Simulation summary

## rutile WO2 (P42/mnm)
PBEsol results
electronic DOS in a window of about ±0.2 eV centered on the Fermi energy: 0.252 states/eV per atom